{"formula": "cleavage of the B–O bond in the borosilicate glass model cluster B(OH)2-OSi(OH)3 by aqueous H3PO4", "case": "4 added explicit waters, c(etchant) = 1 mol/L, along the associative path", "xc": "LC-ωPBE-D3(BJ)/SMD//B3LYP-D4", "remark": "this method missed its lab check", "ΔG(separated reactants → product complex) at 25 °C [kJ mol⁻¹]": 34.7}
{"formula": "perovskite BaZrO3 with 1 substitutional Zn_Zr and 1 V_O in 8 formula units", "case": "most stable configuration found, fully relaxed cell, monoclinic Cm, pseudocubic a ≤ b ≤ c, monodomain, constant strain, T = 0 K", "xc": "GGA-PBEsol", "remark": "the same calculation in r2SCAN+rVV10 missed its lab check; the cell is polar, so this may be a frozen ferroelectric's response", "average static dielectric constant": 45.2, "static relative permittivity along the a axis": 42.9, "static relative permittivity along the b axis": 42.9, "static dielectric constant along c": 49.8}
{"formula": "4H-silicon carbide", "case": "Ga substituting for C (Ga_C), 4H polytype, neutral defect on the hexagonal C site with 1 unpaired electron, orientational average", "xc": "HSE06 (partly with r2SCAN force constants) + T-matrix and Boltzmann transport", "remark": "the same calculation in r2SCAN missed its lab check; leaves out scattering by the defect's spin or reorientation; rough, as it's largely extrapolated to long waves; rough, as its electronic state depends on the k-points", "lattice part of the thermal conductivity at 300 K with 1 × 10²¹ defects per cm³ [W/(m·K)]": 40.7}
{"formula": "reaction Al(CH3CH(CH2)CH3)2F* → Al(CH3CH(CH2)CH3)F* + CH3CH(CH2)CH3* on Al-terminated D023-ZrAl3(110)", "xc": "RPBE//rev-vdW-DF2", "forward activation barrier from the adsorbed reactant [eV]": 0.00, "ETS relative to the gas-phase reactant [eV]": -0.42}
{"formula": "the gas-phase oxidative addition MoHCp(CO)2 + CH4 → MoH2(CH3)Cp(CO)2", "xc": "ωB97M-V//ωB97X-D3(BJ)", "remark": "this method missed its lab check on transition metals' reaction enthalpies; the path may end in a higher isomer of the product", "molar reaction enthalpy ΔrH at T = 298 K [kJ mol⁻¹]": -5.5, "Gibbs free energy of reaction at 100 °C and 1 bar [kJ mol⁻¹]": 50.5, "Gibbs free energy of reaction at 200 °C and 1 bar [kJ mol⁻¹]": 65.3, "Gibbs free energy of reaction at 300 °C and 1 bar [kJ mol⁻¹]": 79.9, "Gibbs free energy of reaction at 400 °C and 1 bar [kJ mol⁻¹]": 94.1}
{"formula": "a bilayer of GaSe-type GaInS2 (S-Ga-In-S from the bottom) on GaSe-type GaInS2 (S-In-Ga-S from the bottom) in AbbA AbbA stacking", "case": "sites lettered from the bottom, anions in capitals", "xc": "r2SCAN+rVV10", "remark": "not checked against measurements", "stacking energy relative to AbbA BccB [meV per unit cell]": 76.30, "vdW gap d_vdW (atomic plane to atomic plane) [Å]": 3.836}
{"formula": "zirconium silicate", "sg": "I4_1/amd", "case": "Si-site vacancy (V_Si), charge 0, spin 1, about C1 symmetry, nucleus: O with 1 O at 1.20 Å, part of the defect and with the most spin", "xc": "r2SCAN on HSE06 geometries", "remark": "a lower, rearranged state exists; the state is in doubt; in a test radical the isotropic part was over 25% off the all-electron value", "Fermi contact hyperfine coupling a_iso of ¹⁷O [MHz]": -62.7, "electron–nuclear dipolar coupling constant T for ¹⁷O (A∥ = A_iso + 2T) [MHz]": 48.6}
{"formula": "freestanding (110)-oriented film of rocksalt AlN (Fm-3m, 10 cation layers thick)", "case": "(2×2) surface cell of 46 Å², 2 HF adsorbed per side", "xc": "LDA on r2SCAN+rVV10 geometries", "remark": "not checked against measurements; sensitive to the arrangement of H", "size of the vacuum-level shift from one face to the other [eV]": 0.00}
{"formula": "hydrogen-passivated Ge(100)-2×1 surface with a single H on every dimer atom", "case": "surface Ge atom (bonded to H and 2 Ge, and to C of the adsorbate; 0.1 Å above the adsorbate-free surface's top heavy atom) beside reacted InMe3 (split into C2H6In (on Ge) and CH3 (on Ge)), at a coverage of 0.78/nm²", "xc": "r2SCAN+rVV10", "remark": "other products may be lower", "r(Ge-H) [Å]": 1.54, "bond distance R(Ge–Ge) [Å]": 2.44, "Ge–C bond length to the adsorbate [Å]": 1.98}
{"formula": "amorphous In-Ga-O with In:Ga = 1:1", "case": "O atom (neighbours Ga at 1.89 Å (which has 5 O), In at 2.16 Å (6 O), In at 2.20 Å (6 O), In at 2.37 Å (5 O)), melt-quench model no. 8, without defects, 1 eV smearing, energy calibration from the experimental ZnO peak position", "xc": "r2SCAN with half a core hole", "remark": "such values missed their lab check; a learned potential made the glass", "O K-edge onset energy (σ = 0.25 Mb) [eV]": 532.13, "O K-edge XAS centroid (528–548 eV) [eV]": 538.60, "O K-edge NEXAFS peak position (1st of 2) [eV]": 533.8, "hν at the 2nd of 2 O K-edge absorption maxima [eV]": 540.0}
{"formula": "HfO2:Ca (Pca2₁, 6.25% cation-site substitution, 3.12% of O sites vacant for charge balance)", "case": "lattice-matched to the polar phase's (001) plane under -2% biaxial strain, own minimum-energy orientation, cation disorder from a single Hf30Ca2O62 SQS", "xc": "r²SCAN", "remark": "not checked against measurements", "shortest pseudocubic lattice parameter [Å]": 4.933, "second-longest pseudocubic lattice parameter [Å]": 5.152, "longest pseudocubic lattice parameter [Å]": 5.283}
{"formula": "amorphous In-Zn-O with In:Zn = 2:1", "case": "In atom (bonded to 6 O; 2.61 Å from the defect) at interstitial H (charge -1; as a hydroxyl; nearest metals Zn at 2.4 Å, In at 2.6 Å, In at 2.7 Å, Zn at 2.8 Å and In at 2.9 Å)", "xc": "HSE06 on r2SCAN geometries", "remark": "such values missed their lab check, which had only other elements; a learned potential made the glass; it may ionize in a larger cell; metals trap two of the electrons, and in HSE06 such forms are almost never as stable as charge +1; includes a lasting rearrangement of the glass", "¹¹⁵In quadrupolar coupling constant C_Q [MHz]": -164}